Calculations on trigonal HgPbSSe (P3m1, no. 156) with TM yield an atomic volume of 28.1 A^3/atom.

With DSH, we obtain for monoclinic Ca5As7P (Cm, no. 8) a computed E_g of 1.52 eV.

With GGA-PBEsol, we obtain for chalcopyrite GaCuSe2 (under biaxial strain of +0.5% in the (100) plane) an E_strain of 0.282 meV per atom and an average in-plane normal stress (+ tensile, − compressive) of 0.420 GPa.

With LDA, we obtain for Zn2STe (P3m1) (+3% uniaxial strain along [0001], other dimensions held) (remark: doubtful: the gap is so narrow that the bands may be crossed or inverted) a computed minimum vertical band gap of 0.101 eV.

With r²SCAN, we obtain for rhombohedral GeC (R3m, no. 160) (constrained to the SiC lattice) a low-frequency dielectric constant of 9.5.

With MS0, we obtain for cubic scandium magnesium oxide (Sc3MgO) (Pm-3m, no. 221) (constrained to the Sc3ZnO lattice) a DOS within ~0.2 eV of E_F of 0.466 states/eV per atom.

Calculations on NaLiZnSe2 (P3m1) with WC yield a computed minimum vertical band gap of 1.055 eV.

Calculations on fluorite-type Al2Pt (+1.2% strain applied along the [111] axis) with rev-vdW-DF2 yield a DOS within ~0.2 eV of E_F of 0.403 states/eV per atom, a mean magnitude of the group velocity on the Fermi surface of 9.738 10⁵ m/s, an E_strain of 1.047 meV per atom and a longitudinal stress in uniaxial tension (+) or compression (−) of 1.561 GPa.